| crystal | symmetry | functional | shear modulus G [GPa] | elastic modulus [GPa] |
|---|---|---|---|---|
| YCF | C2/m | DFT-r2SCAN | 37 | 96 |
| KBa4C12H8 | P3m1, No. 156 | r2SCAN+rVV10 | 49 | 121 |
| Ti8Re2Os7Si2 | I4/mmm, No. 139 | DFT-r2SCAN | 154 | 386 |
| lithium metavanadate | C2/c, No. 15 | r2SCAN+U | 15 | 37 |
| Zr2CN | P63/mmc | DFT-r2SCAN | 126 | 320 |
| SrGeN2 | I-42d | DFT-PBEsol | 58 | 149 |
| BaPt3O6 | Cmmm, No. 65 | DFT-r2SCAN | 55 | 151 |
| Ba2BiAlO6 | P-3m1, No. 164 | DFT-r2SCAN | 75 | 190 |
| KCu2AsS4 | I-42m, No. 121 | r2SCAN+rVV10 | 16 | 44 |
| Ti7NbN8 | Fm-3m, No. 225 | DFT-r2SCAN | 197 | 485 |
| Li3ZnGa2AlS7 | P1 | r2SCAN+rVV10 | 25 | 66 |
| NaCuTe | P6_3/mmc, No. 194 | r2SCAN+rVV10 | 22 | 55 |
| Nb3S4 | P-1, No. 2 | r2SCAN+rVV10 | 64 | 163 |
| PtCu2Be9 | P-4m2, No. 115 | DFT-r2SCAN | 142 | 327 |
| BiScSe3 | Pnma, No. 62 | r2SCAN+rVV10 | 20 | 51 |
| Ni16CoSi7O32 | Cm, No. 8 | r2SCAN+U | 81 | 208 |
| MgCu3 | Pm-3m | DFT-r2SCAN | 46 | 121 |
| TaW2Mo5Ge4Si12 | P4/mmm, No. 123 | DFT-r2SCAN | 181 | 421 |
| Na2Y3AgTe6 | C2/m, No. 12 | r2SCAN+rVV10 | 20 | 52 |
| LuCuMg3S5 | Cmcm, No. 63 | DFT-r2SCAN | 29 | 78 |
| IrF3 | R-3c | r2SCAN+rVV10 | 30 | 80 |
| Ni4B3 | C222_1, No. 20 | DFT-r2SCAN | 116 | 304 |
| LiCuSiS3 | Cc, No. 9 | r2SCAN+rVV10 | 28 | 72 |
| CsCdIn2As3 | P4_2/mmc, No. 131 | DFT-r2SCAN | 13 | 36 |